Computed values

We ran DFT-HSE06 on B2PSb (I-42d) and found that its theoretical smallest direct gap is 1.605 eV, its shear modulus (Hill average) is 129.1 GPa, its Young's modulus (Hill average) is 296.4 GPa, its elastic constant C11 is 279.9 GPa, its elastic constant C12 is 67.54 GPa and its elastic constant C13 is 74.55 GPa. We ran evGW0@r2SCAN on LaScAl2O6 (P-3m1) and found that its theoretical smallest direct gap is 5.955 eV and its median energy of the optical transitions is 12.32 eV.